Calculated properties

| Formula | Space group | System | Method | Electron affinity [eV] |
|---|---|---|---|---|
| (110) ordered Sc0.4In0.2Al0.4N surface | C2/m, #12 | 8.8 Å thin film | DFT-PBE | 2.83 |
| ReNbS4 | - | sheet | HSE06@PBE | 4.12 |